DFT results

We ran DFT-PBEsol on the band of the bend of OH bonded to Si (mixed with the Si-O stretch of OH bonded to Si; one mode per cell) at the reacting site before the step O-MoCl4* + SiH4 → O-MoHCl3* + SiH3Cl (earlier: MoCl5 binds at O-H and loses Cl as HCl) on α-cristobalite SiO2(101) with 4.9 single silanols per nm² (1.6 nm² cell) (remark: not checked against measurements) and found that its IIR per cell (E ⊥ surface) is 3.2 km/mol.